Computed values

A-type Am2O3 by r2SCAN -> unsigned on-site spin magnetic moment (Am, w/ SOC) 5.18 Bohr magnetons
C8H8Br2N2OSTe (P-1) by r²SCAN+rVV10 -> theoretical min. direct gap (incl. SOC) 1.83 eV
LaY3Cr4O12 (Pm) by r²SCAN+U -> linear pressure coefficient of E_g 6.2 meV/GPa, theoretical band-gap deformation potential dE_g/d ln V -1.24 eV, theoretical change in the smallest direct energy gap per unit volumetric strain -1.40 eV, d ln μ/d ln V of the magnetic moment μ 0.25, incompressibility K 201 GPa
K5Pb2S5 (C2/m) by r²SCAN+rVV10 -> EFG tensor eigenvalue V_zz for Pb -31.0 ×10²¹ V/m², (V_xx − V_yy)/V_zz at the Pb site 0.29
Rb2BaNpSe4 (P2/m) by r²SCAN+rVV10 -> mean Bader charge on rubidium atoms 0.79 e, mean Bader charge on barium atoms 1.41 e, mean Bader charge on neptunium atoms 1.94 e, mean Bader charge on selenium atoms -1.23 e
K3Li2PdF9 (P-3m1) by r2SCAN -> effective mass of conduction electrons within the a–b plane 3.2 m_0, electron effective mass along the c axis 16 m_0
CaAl4Se7 (Pmn21) by r²SCAN+rVV10 -> m*_DOS (electrons) 0.53 m_0, CB effective density of states at 300 K 9.6e+18 per cm³, CB1–CB2 separation 0.11 eV, effective mass of holes 2.2 m_0, valence-band density-of-states effective mass 4.4 m_0, VB effective density of states at 300 K 2.3e+20 per cm³
V6AuSb (Pm-3) by r2SCAN -> CIELAB lightness L* 81, a* value 0.00, color parameter b* 1, C* 1